Simulation summary

Formula, Space group, Case, Functional, Remark, Isotropic ⁶⁹Ga hyperfine coupling a [MHz], Axial ⁶⁹Ga hyperfine coupling b (A∥ = a + 2b) [MHz]
monoclinic gallium oxide, -, "pair made of an O vacancy and Li on the Ga site (V_O–Li_Ga), charge +2, spin 1, on the Ga site with 4 O at a mean 1.84 Å and the O site with 3 Ga at a mean 1.91 Å, about Cs symmetry, nucleus: Ga with 4 O at 1.83 to 1.87 Å, 3.31 Å from the atom with the most spin, mean of 2 alike", DFT-HSE06, the isotropic part lacks core polarization, -9.60, 0.28
wurtzite GaN, P63mc, "Fe on Ga's site next to Li on Ga's site, charge -2, spin 5/2, about Cs symmetry, nucleus: Ga with 4 N at 1.88 to 1.99 Å, 3.14 Å from the atom with the most spin, mean of 2 alike", PBEsol on HSE06 geometries, the isotropic part lacks core polarization, 23.1, 1.74
gallium arsenide (GaAs), -, "pair made of N on the As site and a Ga antisite on the As site (N_As–Ga_As), charge 0, spin 1, about Cs symmetry, nucleus: Ga with 3 As at 2.46 to 2.47 Å and 1 Ga at 2.48 Å, 2.48 Å from the atom with the most spin", DD-PBE0 on HSE06 geometries, the ground state is unsure; the isotropic part lacks core polarization, 82.2, 10.2